[r²SCAN+rVV10] amorphous Si3N4 with 4.3 NH2 and 4.3 NH per nm², reaction Mo(CO)6 → Mo(CO)5* + CO at a full inhibitor layer of trichloro(propyl)silane (bound by Si(nPr)Cl3 + H* → SiC3H7Cl2* + HCl; 2.6 per nm²), less one molecule per cell,, 1.16 nm² cell (remark: one patch of a glass that a learned potential made; the slab has a lower form): Bader net atomic charge of the reacting N at the saddle point = -1.53 e, Bader net atomic charge of the reacting Mo at the saddle point = 1.42 e, Bader net atomic charge of the reacting C at the saddle point = 1.15 e
[r²SCAN+rVV10] amorphous HfO2 with 6.7 OH per nm², reaction O-H* + Hf(NMe2)4 → O-Hf(NMe2)3* + HNMe2 (Hf(NMe2)4 = tetrakis(dimethylamido)hafnium) at a full inhibitor layer of 2,2,6,6-tetramethyl-3,5-heptanedione (enol) (bound by Hthd + OH* → C11H19O2* + H2O; 1.7 per nm²), less one molecule per cell,, 1.19 nm² cell (remark: one patch of a glass that a learned potential made): Bader net atomic charge of the reacting N at the saddle point = -1.21 e
[r²SCAN+rVV10] H-covered GaN(000-1) surface, reaction GaCH3(g) + H* → GaH(CH3)* (insertion in a surface bond) at a surface N atom, θ_H = 0.75 ML, cell area 1.05 nm²: Bader net atomic charge on the reacting N atom, transition state = -1.55 e, Bader net atomic charge on the reacting H atom, transition state = 0.01 e, Bader net atomic charge on the reacting Ga atom, transition state = 0.90 e
[r²SCAN+rVV10] clean (110) surface of molybdenum, reaction C3H10NSi* + H2 → C3H11NSi + H* at a full inhibitor layer of hexamethyldisilazane (bound by SiMe3(NHSiMe3) → SiC3H10N* + SiC3H9*; 1.3 per nm²), A = 1.54 nm² per cell: Bader net atomic charge of the reacting N at the saddle point = -1.57 e
[r²SCAN+rVV10] clean (0001) surface of ruthenium, reaction C2H3O2* + NH3 → AcOH + NH2* at a full inhibitor layer of acetic acid (bound by AcOH → C2H3O2* + ½ H2; 7.6 per nm²), A = 1.57 nm² per cell: Bader net atomic charge of the reacting N at the saddle point = -1.23 e, Bader net atomic charge of the reacting H at the saddle point = 0.57 e
[r²SCAN+rVV10] Cu2O(100) with 5.6 bridging OH per nm² (a model of copper's native oxide), reaction [C4H12NSi]* + Ru(tmm)(CO)3 → [C4H12NSi]Ru(tmm)(CO)2* + CO (Ru(tmm)(CO)3 = tricarbonyl(trimethylenemethane)ruthenium) at a full inhibitor layer of bis(dimethylamino)dimethylsilane (bound by SiMe2(NMe2)2 + H* → SiC4H12N* + C2H7N; 1.4 per nm²), 1.43 nm² cell (remark: an unconfirmed saddle): Bader net atomic charge of the reacting N at the saddle point = -1.42 e, Bader net atomic charge of the reacting Ru at the saddle point = 0.87 e, Bader net atomic charge of the reacting C at the saddle point = 1.09 e
[r²SCAN+rVV10] amorphous RuO₂ film on Ru(0001) bearing 3.8 OH/nm² (model of the native oxide on Ru), reaction [C4H12NSi]* + Ru(tmm)(CO)3 → [C4H12NSi]Ru(tmm)(CO)2* + CO (Ru(tmm)(CO)3 = tricarbonyl(trimethylenemethane)ruthenium) at a full inhibitor layer of bis(dimethylamino)dimethylsilane (bound by SiMe2(NMe2)2 + H* → SiC4H12N* + C2H7N; 1.9 per nm²), A = 1.57 nm² per cell (remark: an unconfirmed saddle; one patch of a glass that a learned potential made): Bader net atomic charge of the reacting N at the saddle point = -1.46 e, Bader net atomic charge of the reacting Ru at the saddle point = 0.86 e, Bader net atomic charge of the reacting C at the saddle point = 1.15 e
[r²SCAN+rVV10] TiN(111), with a full layer of NH in the places of the next N, reaction N-H* + HfCl4 → N-HfCl3* + HCl, 0.93 nm² cell: Bader net atomic charge of the reacting N at the saddle point = -1.63 e, Bader net atomic charge of the reacting H at the saddle point = 0.40 e, Bader net atomic charge of the reacting Hf at the saddle point = 2.49 e, Bader net atomic charge of the reacting Cl at the saddle point = -0.53 e